Crystal, Symmetry, System, Method, Result
SrMgBeN2, I4mm, -, DFT-HSE06, enthalpy of formation -0.59 eV atom⁻¹
Cu2Co2PtNi, P4/mmm, -, DFT-PBEsol, enthalpy of formation 0.08 eV atom⁻¹
Cu2NiSiO4, P2/m, +1.6% uniaxial strain along [001], LAK, net magnetic moment μ 0.25 μ_B/atom
LaGaTe2, Pmc21, -, DFT-PBEsol, enthalpy of formation -1.12 eV atom⁻¹